Simulation summary

1. monoclinic hafnium oxide (space group No. 14), zirconium substituting for hafnium neighboring zirconium substituting for hafnium (ZrHf–ZrHf), M_tot = 0 μ_B at q = 0, M_tot = 1 μ_B at q = -1: HSE06 hybrid DFT (remark: the host also self-traps holes; such values missed their lab check) FWHM at 0 K of the luminescence from hole capture by a centre of charge -1 0.53 eV